{"formula": "amorphous InGaZnO4 (cooled at 270 K/ps)", "case": "Zn atom (bonded to 4 O; 3.18 Å from the defect) at interstitial H (charge -1; as a hydroxyl; nearest metals Ga at 2.3 Å, Ga at 2.3 Å, Zn at 2.4 Å, Zn at 2.5 Å and In at 3.2 Å)", "xc": "LAK on r2SCAN geometries", "remark": "such values missed their lab check; a learned potential made the glass; metals trap two of the electrons, and in HSE06 such forms are almost never as stable as charge +1; includes a lasting rearrangement of the glass", "⁶⁷Zn NMR quadrupolar coupling parameter C_Q [MHz]": -21.0}
{"formula": "a-In–Ga–Zn–O with cation ratio In:Ga:Zn = 1:3:2", "case": "Zn atom (bonded to 4 O; 3.07 Å from the defect) at an O vacancy holding two H (charge +2; as one H on metal and a hydroxyl; the missing O was bonded to 1 In, 1 Ga and 2 Zn; nearest metals Ga at 1.7 Å, Zn at 2.1 Å, Zn at 2.3 Å, In at 2.8 Å and Ga at 3.5 Å)", "xc": "LAK on r2SCAN geometries", "remark": "such values missed their lab check; a learned potential made the glass", "⁶⁷Zn NMR quadrupolar coupling parameter C_Q [MHz]": 33.4}
{"formula": "amorphous In-Ga-Zn oxide (In:Ga:Zn = 1:1:2)", "case": "Zn atom (bonded to 5 O at 2.06 to 2.15 Å), defect-free, quenched sample 3", "xc": "LAK on r2SCAN geometries", "remark": "such values missed their lab check; a learned potential made the glass", "⁶⁷Zn NMR quadrupolar coupling parameter C_Q [MHz]": 12.4}
{"formula": "amorphous In-Ga-Zn oxide (In:Ga:Zn = 3:1:2)", "case": "Zn atom (bonded to 4 O at 1.96 to 2.04 Å), defect-free, quenched sample 4", "xc": "DFT-r2SCAN", "remark": "such values missed their lab check; a learned potential made the glass", "⁶⁷Zn NMR quadrupolar coupling parameter C_Q [MHz]": 16.9, "quadrupole asymmetry parameter η": 0.07}
{"formula": "a-In–Ga–Zn–O with cation ratio In:Ga:Zn = 4:2:3", "case": "Zn atom (bonded to 4 O; 3.99 Å from the defect) at an O vacancy holding one H (charge -1; as H on metal; the missing O was bonded to 2 In and 2 Ga; nearest metals In at 1.5 Å, Zn at 1.7 Å, In at 2.3 Å, Ga at 2.8 Å and Ga at 3.7 Å)", "xc": "HSE06 on r2SCAN geometries", "remark": "such values missed their lab check; a learned potential made the glass; metals trap two of the electrons, and in HSE06 such forms are almost never as stable as charge +1", "⁶⁷Zn NMR quadrupolar coupling parameter C_Q [MHz]": 24.9}
{"formula": "a-In–Ga–Zn–O with cation ratio In:Ga:Zn = 1:1:4", "case": "Zn atom (bonded to 4 O; 3.61 Å from the defect) at interstitial H (charge -1; as H on metal; nearest metals Zn at 1.7 Å, In at 2.0 Å, Zn at 2.4 Å, Zn at 3.1 Å and Ga at 3.3 Å)", "xc": "DFT-r2SCAN", "remark": "such values missed their lab check; a learned potential made the glass; usually not the lowest form at this charge; the sign means little, as η is near 1", "⁶⁷Zn NMR quadrupolar coupling parameter C_Q [MHz]": 19.5, "quadrupole asymmetry parameter η": 0.92}
{"formula": "a-InZnO (In:Zn = 1:3)", "case": "Zn atom (bonded to 4 O at 1.92 to 2.03 Å) (the lower in coupling of 2 such), no defects, quench #3", "xc": "r2SCAN with semicore states", "remark": "such values missed their lab check; a learned potential made the glass", "⁶⁷Zn NMR quadrupolar coupling parameter C_Q [MHz]": 22.2}
{"formula": "amorphous In-Ga-Zn oxide (In:Ga:Zn = 5:1:6)", "case": "Zn atom (bonded to 3 O; 3.23 Å from the defect) at an O vacancy (charge 0; the missing O was bonded to 1 In, 1 Ga and 1 Zn; nearest metals Ga at 1.5 Å, Zn at 1.7 Å, In at 2.4 Å, Zn at 3.2 Å and In at 3.7 Å)", "xc": "LAK on r2SCAN geometries", "remark": "such values missed their lab check; a learned potential made the glass", "⁶⁷Zn NMR quadrupolar coupling parameter C_Q [MHz]": 52.3}
{"formula": "a-In–Ga–Zn–O with cation ratio In:Ga:Zn = 2:2:1", "case": "Zn atom (bonded to 4 O at 1.94 to 2.12 Å), no defects, quench #2", "xc": "DFT-r2SCAN", "remark": "such values missed their lab check; a learned potential made the glass", "⁶⁷Zn NMR quadrupolar coupling parameter C_Q [MHz]": -17.6, "quadrupole asymmetry parameter η": 0.55}
{"formula": "amorphous In-Zn oxide (In:Zn = 1:5)", "case": "Zn atom (bonded to 3 O; to 4 O without the defect; 1.66 Å from the defect) at an O vacancy (charge 0; the missing O was bonded to 1 In and 3 Zn; nearest metals Zn at 1.7 Å, Zn at 1.8 Å, Zn at 2.1 Å, In at 2.2 Å and Zn at 2.9 Å)", "xc": "DFT-r2SCAN", "remark": "such values missed their lab check; a learned potential made the glass; it may ionize in a larger cell", "⁶⁷Zn NMR quadrupolar coupling parameter C_Q [MHz]": -8.9, "quadrupole asymmetry parameter η": 0.64}
{"formula": "a-InZnO (In:Zn = 1:1)", "case": "Zn atom (bonded to 4 O at 1.93 to 2.06 Å), no defects, quench #4", "xc": "LAK on r2SCAN geometries", "remark": "such values missed their lab check; a learned potential made the glass", "⁶⁷Zn NMR quadrupolar coupling parameter C_Q [MHz]": 25.9}
{"formula": "a-GaZnO (Ga:Zn = 1:2)", "case": "Zn atom (bonded to 5 O at 1.99 to 2.13 Å), no defects, quench #1", "xc": "LAK on r2SCAN geometries", "remark": "such values missed their lab check; a learned potential made the glass", "⁶⁷Zn NMR quadrupolar coupling parameter C_Q [MHz]": 14.2}